First-principles data

a free-standing (011) film of 8 cation layers cut from polar orthorhombic (Pca21) Hf0.5Zr0.5O2, polar axis c, Hf and Zr in alternate planes, with 1 × (NH2⁻ added on the positive face and H⁺ added on the negative face) per 37 Å² cell
functional: r2SCAN+rVV10
remark: not checked against measurements; the bare film is only metastable
formation energy per pair of surface charges from the clean film and NH3 (negative when energetically favoured): -2.360 eV